{"formula": "the gas-phase dissociation SnMe(CF3) → SnMe + CF3", "xc": "CCSD(T)//ωB97X-D3(BJ)", "remark": "not checked against measurements", "ΔE_diss(0 K) [eV]": 2.51}